DFT results

Calculations on the Mg(Ga)–Sn(Ga) complex in wurtzite GaN (P6_3mc) (charge 0, atom: N with 2 Ga at 1.93 Å, 1 Sn at 2.01 Å and 1 Mg at 2.06 Å, 2.0 Å from the defect) with PBEsol ΔSCF on r2SCAN geometries (remark: such values missed their lab check) yield a N 1s BE shift vs. pristine crystal of -0.20 eV.
With HSE06 ΔSCF, we obtain for an N atom (bonded to 1 Ge at 1.79 Å and 3 Ga at 1.97 to 2.01 Å; bonded to the added Ge; 1.6 Å into the GaN from the interface at the Ga face (0001) of GaN) at a Ga dangling bond (backed by three N) with Ge in place of the Ga (charge +2; 1.2 Å into the GaN from the interface at the Ga face (0001) of GaN) in a stack of SiO2/GaN stack with interfaces on the polar GaN faces (remark: atoms' shifts narrowly missed their lab check; one small model of the interface) an EB(N 1s, with defect) − EB(N 1s, same atom without defect) of 2.16 eV.
With PBEsol ΔSCF on r2SCAN+rVV10 geometries, we obtain for an N atom (in a molecule with no bond to the surface; bonded to H, C and Si; donating an H bond to O) of intact adsorbed SiH2(NHtBu)2 on hydroxylated α-Al2O3(0001), with 15.3 bridging OH per nm² (coverage 0.73 per nm²) (remark: not checked against measurements) a core-level N 1s binding-energy shift (relative to N bonded to H, C and Si in gaseous SiH2(NHtBu)2) of -1.13 eV.
With PBEsol ΔSCF on r2SCAN geometries, we obtain for an N atom (bonded to 1 Ta at 1.97 Å and 2 Hf at 2.02 to 2.08 Å; 0.2 Å from the defect's centre; 1.9 Å into the monoclinic HfO2(001) from the electrode's outer plane) at an O vacancy (2.0 Å into the monoclinic HfO2(001) from the electrode's outer plane) in a stack of metal-insulator-metal stack (monoclinic HfO2(001), TaN(001) electrodes) (remark: atoms' shifts narrowly missed their lab check; one small model of the interface; the stack has a lower, rebuilt form; atoms move off their sites) an EB(N 1s, with defect) − EB(N 1s, same atom without defect) of -0.57 eV, a N 1s binding-energy shift excluding final-state screening, vs. the same atom with no defect of -0.82 eV and a final-state component of the N 1s CLS vs. the same atom in the defect-free cell of 0.25 eV.
Calculations on an N atom (in C8H25N4Ti; bonded to H, 2 C and Ti; donating an H bond to O) of reacted Ti(NMe2)4 (turned into C8H25N4Ti (with H from the slab, on O)) on β-Si3N4(0001) with 6.0 OH and 6.0 NH per nm² (coverage 0.67 per nm²) with PBEsol ΔSCF on r2SCAN+rVV10 geometries (remark: not checked against measurements; the surface is metastable, as it has a lower form; other products may be lower) yield a N 1s CLS vs. N bonded to 2 C and Ti in gaseous tetrakis(dimethylamido)titanium(IV) of 2.64 eV.
Calculations on an N atom (in C2H6N; bonded to 2 C, and to Ti of the surface) of the adsorbed product of the step W(NtBu)2(NMe2)2 → W(NtBu)2(NMe2)* + NMe2* on clean (100) surface of TiN (adsorbed at a surface density of 0.86 × 10¹⁴ per cm²) with RPBE ΔSCF on r2SCAN+rVV10 geometries (remark: not checked against measurements; the product may have lower forms) yield a core-level N 1s binding-energy shift (relative to N bonded to 2 C and W in gaseous W(NtBu)2(NMe2)2, after adding the adsorbate-free surface's work function) of -2.80 eV.
Calculations on an N atom (in a molecule with no bond to the surface; bonded to H and 2 C; accepting an H bond from O) of intact adsorbed HNEt2 on hydroxylated α-cristobalite SiO2(101) (single silanols, 4.9 OH/nm²) (adsorbed at a surface density of 0.61 × 10¹⁴ per cm²) with r2SCAN ΔSCF on r2SCAN+rVV10 geometries (remark: not checked against measurements; at best metastable, as a reacted form is lower) yield a core-level N 1s binding-energy shift (relative to N bonded to H and 2 C in gaseous HNEt2) of 0.77 eV, an initial-state part of the N 1s shift (relative to N bonded to H and 2 C in gaseous HNEt2) of 1.57 eV and a final-state (screening) part of the N 1s shift (relative to N bonded to H and 2 C in gaseous HNEt2) of -0.80 eV.
With r2SCAN ΔSCF on HSE06 geometries, we obtain for an N atom (bonded to 1 Al at 1.89 Å and 3 Ga at 1.93 to 1.98 Å; 3.2 Å from the defect's centre; 1.0 Å into the Al0.25Ga0.75N from the interface at the Ga face (0001) of GaN) at an N vacancy (charge -1; 1.0 Å into the Al0.25Ga0.75N from the interface at the Ga face (0001) of GaN) in a stack of coherently strained Al0.25Ga0.75N on GaN(0001) (remark: atoms' shifts narrowly missed their lab check; one small model of the interface; the alloy is an ordered stand-in) an EB(N 1s, with defect) − EB(N 1s, same atom without defect) of -0.64 eV.
With PBEsol ΔSCF on r2SCAN+rVV10 geometries, we obtain for an N atom (in NH4, which has no bond to the surface; bonded to 4 H; donating 3 H bonds to O) of reacted NH3 (turned into NH4 (with H from the slab, with no bond to the surface)) on AlN(0001) with its top Al layer fully capped by OH and H2O in a 3:1 ratio (adsorbed at a surface density of 1.00 × 10¹⁴ per cm²) (remark: not checked against measurements; the slab has an unscreened polarization field; the surface is metastable, as it has a lower form; other products may be lower) a N 1s binding energy shift relative to N bonded to 3 H in gas-phase NH3 of 0.33 eV.
With PBEsol ΔSCF on r2SCAN+rVV10 geometries, we obtain for an N atom (in H6NSi2; bonded to 2 Si, and to Hf of the surface) of reacted trisilylamine (split into H6NSi2 (on Hf) and SiH3 (on O)) on fluorinated monoclinic HfO2(001), with 7.6 bridging F per nm² (coverage 0.95 per nm²) (remark: not checked against measurements; one of several forms of this termination; the surface is metastable, as it has a lower form; other products may be lower) a N 1s binding energy shift relative to N bonded to 3 Si in gas-phase SiH3(NSi2H6) of -1.55 eV.
With r2SCAN ΔSCF on HSE06 geometries, we obtain for an N atom (bonded to 1 Si at 1.89 Å and 3 Ga at 1.95 to 1.98 Å; bonded to the added Si; 1.6 Å into the GaN from the interface at the Ga face (0001) of GaN) at a Ga dangling bond (backed by three N) with Si in place of the Ga (charge 0; 0.7 Å into the GaN from the interface at the Ga face (0001) of GaN) in a stack of Al2SiO5 on GaN(0001) (remark: atoms' shifts narrowly missed their lab check; one small model of the interface) a N 1s binding energy minus its average over interior sites of the GaN without the defect of 0.22 eV.
Calculations on an N atom (bonded to 2 C and Si, and to Zn of the surface) of intact adsorbed SiMe3(NMe2) on hydroxylated wurtzite ZnO(0001), with 5.6 bridging OH per nm² (coverage 0.92 per nm²) with PBEsol ΔSCF on r2SCAN+rVV10 geometries (remark: not checked against measurements; the slab has an unscreened polarization field; a bond of the surface opens) yield a ΔEB(N 1s) relative to N bound to one Si and 2 C in gaseous (CH3)3SiN(CH3)2 of -0.78 eV.
With PBEsol ΔSCF on r2SCAN geometries, we obtain for the Mg(B)–H(i) complex in hexagonal BN (at the measured lattice, charge 0, atom: N with 1 H at 1.02 Å, 2 B at 1.45 Å and 1 Mg at 2.10 Å, 1.0 Å from the defect) (remark: such values missed their lab check) a N 1s BE shift vs. pristine crystal of 0.38 eV.
With RPBE ΔSCF on r2SCAN+rVV10 geometries, we obtain for an N atom (bonded to 2 C and Hf) of intact adsorbed HfCp(NMe2)3 on bare (110)-oriented tantalum surface (adsorbed at a surface density of 0.81 × 10¹⁴ per cm²) (remark: not checked against measurements; partly dissociated, with a bond stretched by over 18%; the hole is probably overscreened in this small cell; a charge-transfer final state, so the main line may lie higher) a core-level N 1s binding-energy shift (relative to N bonded to 2 C and Hf in gaseous HfCp(NMe2)3, a mean over 3 such atoms, after adding the adsorbate-free surface's work function) of 0.09 eV.
With RPBE ΔSCF on r2SCAN+rVV10 geometries, we obtain for an N atom (bonded to 2 C and Si, and to Pd of the surface) of intact adsorbed SiMe3(NMe2) on bare Pd(111) (coverage 0.95 per nm²) (remark: not checked against measurements) a core-level N 1s binding-energy shift (relative to N bonded to 2 C and Si in gaseous SiMe3(NMe2), after adding the adsorbate-free surface's work function) of 0.16 eV.
With r2SCAN ΔSCF on r2SCAN+rVV10 geometries, we obtain for an N atom (bonded to 2 C and Si, and to Al of the surface) of intact adsorbed SiH3(NMe2) on bare (111)-oriented aluminum surface (adsorbed at a surface density of 0.91 × 10¹⁴ per cm²) (remark: not checked against measurements) a core-level N 1s binding-energy shift (relative to N bonded to 2 C and Si in gaseous SiH3(NMe2), after adding the adsorbate-free surface's work function) of -0.03 eV, an initial-state part of the N 1s shift (relative to N bonded to 2 C and Si in gaseous SiH3(NMe2), after adding the adsorbate-free surface's work function) of 2.47 eV and a final-state (screening) part of the N 1s shift (relative to N bonded to 2 C and Si in gaseous SiH3(NMe2), after adding the adsorbate-free surface's work function) of -2.50 eV.
With HSE06 ΔSCF on r2SCAN+rVV10 geometries, we obtain for an N atom (in C8H19N2Ta; bonded to C and Ta) of the adsorbed product of the step O-H* + O-Ta(NtBu)(NEt2)2* → (O)2Ta(NtBu)(NEt2)* + HNEt2 (earlier: Ta(NtBu)(NEt2)3 binds at O-H and loses NEt2 as HNEt2) on amorphous InGaZnO4 bearing 6.9 OH groups per square nanometer (adsorbed at a surface density of 0.86 × 10¹⁴ per cm²) (remark: not checked against measurements; one small patch, and a learned potential made the glass; the surface is metastable, as it has a lower form; the product may have lower forms) a core-level N 1s binding-energy shift (relative to N bonded to C and Ta in gaseous Ta(NtBu)(NEt2)3) of -0.73 eV.
Calculations on an N atom (bonded to 2 C and Al; one of 3 alike) of intact adsorbed Al(NMe2)3 on O-covered Ir(111) (0.25 ML, fcc sites, 2×2) (adsorbed at a surface density of 0.98 × 10¹⁴ per cm²) with r2SCAN ΔSCF on r2SCAN+rVV10 geometries (remark: not checked against measurements) yield a core-level N 1s binding-energy shift (relative to N bonded to 2 C and Al in gaseous Al(NMe2)3, after adding the adsorbate-free surface's work function) of -0.03 eV, an initial-state part of the N 1s shift (relative to N bonded to 2 C and Al in gaseous Al(NMe2)3, after adding the adsorbate-free surface's work function) of 2.45 eV and a final-state (screening) part of the N 1s shift (relative to N bonded to 2 C and Al in gaseous Al(NMe2)3, after adding the adsorbate-free surface's work function) of -2.48 eV.
Calculations on an N atom (bonded to 2 C and Hf, and to Ru of the surface; one of 2 alike) of intact adsorbed Hf(NEtMe)4 on Ru(0001), with a quarter layer of O in hcp hollows (2×2) (coverage 0.57 per nm²) with r2SCAN ΔSCF on r2SCAN+rVV10 geometries (remark: not checked against measurements) yield a core-level N 1s binding-energy shift (relative to N bonded to 2 C and Hf in gaseous Hf(NEtMe)4, after adding the adsorbate-free surface's work function) of 0.38 eV, an initial-state part of the N 1s shift (relative to N bonded to 2 C and Hf in gaseous Hf(NEtMe)4, after adding the adsorbate-free surface's work function) of 2.67 eV and a final-state (screening) part of the N 1s shift (relative to N bonded to 2 C and Hf in gaseous Hf(NEtMe)4, after adding the adsorbate-free surface's work function) of -2.29 eV.
With HSE06 ΔSCF, we obtain for an N atom (bonded to 1 Al at 1.87 Å and 3 Ga at 1.92 to 1.95 Å; 3.1 Å from the defect's centre; 3.9 Å into the Al0.25Ga0.75N from the interface at the metal face (0001) of Al0.25Ga0.75N) at a Ga dangling bond (backed by three N) with Si in place of the Ga (charge +1; spin moment 1 μB; 0.8 Å into the Al0.25Ga0.75N from the interface at the metal face (0001) of Al0.25Ga0.75N) in a stack of SiO2/Al0.25Ga0.75N stack with interfaces on the polar Al0.25Ga0.75N faces (remark: atoms' shifts narrowly missed their lab check; one small model of the interface; the mean of any spin-split line) an EB(N 1s, with defect) − EB(N 1s, same atom without defect) of 0.50 eV.
With HSE06 ΔSCF on r2SCAN geometries, we obtain for the v(O)–H(i) complex in Si2N2O (Cmc2_1) (charge +1, atom: N with 3 Si at 1.69 to 1.75 Å, 2.6 Å from the defect) (remark: such values missed their lab check; the H fills the vacancy) a N 1s BE shift vs. pristine crystal of 0.98 eV.
Calculations on an N atom (bonded to 2 C and Hf) of intact adsorbed Hf(NMe2)4 on clean c-TaN(100) with a distorted structure (adsorbed at a surface density of 0.65 × 10¹⁴ per cm²) with r2SCAN ΔSCF on r2SCAN+rVV10 geometries (remark: not checked against measurements; the thin slab distorts; the surface is metastable, as it has a lower form; the slab is probably too thin, so it may be 0.4 eV off; the hole is probably overscreened in this small cell; a charge-transfer final state, so the main line may lie higher) yield a N 1s core-level shift relative to N bonded to 2 C and Hf in gas-phase Hf(NMe2)4 (adsorbate-free surface's work function added) of -0.49 eV and a final-state (screening) part of the N 1s shift (relative to N bonded to 2 C and Hf in gaseous Hf(NMe2)4, after adding the adsorbate-free surface's work function) of -1.51 eV.
Calculations on an N atom (in C9H17N2Zr; bonded to 2 C and Zr) of reacted ZrCp(NMe2)3 (split into C9H17N2Zr (on Si and Ti) and C2H6N (on Ti)) on clean C54 TiSi2(001) surface (adsorbed at a surface density of 0.64 × 10¹⁴ per cm²) with RPBE ΔSCF on r2SCAN+rVV10 geometries (remark: not checked against measurements; the thin slab distorts; the surface is metastable, as it has a lower form; other products may be lower) yield a core-level N 1s binding-energy shift (relative to N bonded to 2 C and Zr in gaseous ZrCp(NMe2)3, a mean over 3 such atoms, after adding the adsorbate-free surface's work function) of -1.25 eV.
With PBEsol ΔSCF on HSE06 geometries, we obtain for an N atom (bonded to 3 Ga at 1.84 to 1.87 Å; 2.0 Å from the defect's centre; 4.2 Å into the GaN from the interface at the Ga face (0001) of GaN) at a Ga vacancy (charge +2; spin moment 1 μB; 3.4 Å into the GaN from the interface at the Ga face (0001) of GaN) in a stack of Al2O3-on-GaN heterostructure with (0001) substrate orientation (remark: atoms' shifts narrowly missed their lab check; one small model of the interface; the glass has partly ordered; the mean of any spin-split line; includes a wider rearrangement of the stack; atoms move off their sites; not converged with the cell's size) a N 1s binding energy minus its average over interior sites of the GaN without the defect of -1.16 eV.